Q: What does DFT-LDA give for orthorhombic Cl₄I₄SbV (Pmmm, No. 47) (+4.5% shear deformation between [100] and [001])?
A: The net magnetization is 0.08 μB per atom.

Q: What does DFT (PBE) give for monoclinic Al₇Co (P2/m, No. 10) (biaxially strained by -1.5% in the (001) plane)?
A: The average DOS within approximately ±0.2 eV of the Fermi level is 0.466 states/eV per atom.

Task: estimate the r2SCAN meta-GGA result for monoclinic CuLaSTe (P2₁/c, No. 14) (biaxially strained by +1.5% in the (010) plane).
Answer: calculated VBM–CBM gap 0.68 eV

Q: What does DFT (PBE) give for orthorhombic O₄SiSn (Fmmm, No. 69) (remark: doubtful)?
A: The hole effective mass (harmonic mean over directions) is 1.592 m_0.